Computed values

| compound | space group | system | method | remark | result |
|---|---|---|---|---|---|
| rutile MgF₂ | - | -0.8% uniaxial strain along [110] | PBEsol+D3 | - | orientationally averaged effective hole mass (harmonic average) 2.900 m_0; strain energy 0.575 meV atom⁻¹; uniaxial stress (+ tensile, − compressive) -1.631 GPa |
| Ba₂CoCuO₆ | #164 | - | CHGNet 0.3.0 (machine-learned potential) | - | mean atomic volume 14 Å3/atom |
| MgVPCl | #123 | on the lattice of MgVPBr | DFT-PBE | doubtful | DOS within ~0.4 eV of E_F 0.715 states/eV per atom |
| SnGeS₂ | #166 | - | WC | - | mean atomic volume 22 Å3/atom |